formula; functional; remark; thermochemical threshold at 0 K [eV]
the gas-phase dissociative ionization e⁻ + CrO2Et2 → CrO2Et + C2H5⁺ + 2 e⁻; ωB97M-V//ωB97X-D3(BJ); "not checked against measurements; unsure, as CCSD(T) disagrees; the double hybrid and the other functionals disagree"; 9.75